Calculated properties

Within DFT-PBE, the (010) surface plane of PtCoTi₂Si₂ [P2₁/m, No. 11] (5.6 Å thick) is found to have an average DOS within approximately ±0.2 eV of the Fermi level of 0.955 states/eV per atom.
The (112̄0) surface plane of TiHfC [R3m, No. 160] (4.7 Å thick) was studied in vdW-DF-C09, where its average DOS within approximately ±0.2 eV of the Fermi level equals 1.022 states/eV per atom.
Within rev-vdW-DF2, the (110) surface plane of TaZr₄C₅ [I4/mmm, No. 139] (9.2 Å thick) is found to have an average DOS within approximately ±0.2 eV of the Fermi level of 0.200 states/eV per atom.
Al₄CuRu [R3̄m, No. 166] was studied in DFT-PBEsol, where its average DOS within approximately ±0.2 eV of the Fermi level equals 0.376 states/eV per atom.
Within DFT-r2SCAN, the (010) surface plane of WNb₂CN₂ [Amm2, No. 38] (8.8 Å thick) is found to have an average DOS within approximately ±0.2 eV of the Fermi level of 0.432 states/eV per atom.
Within DFT (LDA), the (001) surface plane of rocksalt zirconium carbide [Fm3̄m, No. 225] (11.8 Å thick) is found to have an average DOS within approximately ±0.2 eV of the Fermi level of 0.173 states/eV per atom.
Within WC, a (001)-oriented film of NbWSi₄ (approximately 12 Å thick) is found to have an average DOS within approximately ±0.2 eV of the Fermi level of 0.429 states/eV per atom.
The (010) surface plane of Al₃NiRu₂ [Cmmm, No. 65] (6.2 Å thick) was studied in DFT-PBE, where its average DOS within approximately ±0.2 eV of the Fermi level equals 0.558 states/eV per atom.
The (101̄0) surface plane of divanadium carbide (V₂C) [P3̄m1, No. 164] (12.4 Å thick) was studied in DFT-PBEsol, where its average DOS within approximately ±0.2 eV of the Fermi level equals 0.774 states/eV per atom.
A (110)-oriented film of scandium monosulfide (ScS) (ca. 9 Å thick, outermost scandium exchanged for lead) was studied in rVV10, where its average DOS within approximately ±0.2 eV of the Fermi level equals 0.444 states/eV per atom.
A (110)-oriented film of iron rhodium (FeRh) (ca. 10 Å thick, outermost iron exchanged for aluminum) was studied in DFT-PBEsol, where its average DOS within approximately ±0.2 eV of the Fermi level equals 0.779 states/eV per atom, its spin polarization near the Fermi level equals -48.25 % and its maximum local spin moment equals 3.146 μB.
The (110) surface plane of Ni₂CoFe [Pmmm, No. 47] (4.0 Å thick) was studied in DFT (LDA), where its average DOS within approximately ±0.2 eV of the Fermi level equals 1.072 states/eV per atom, its spin polarization near the Fermi level equals -58.76 % and its maximum local spin moment equals 2.672 μB.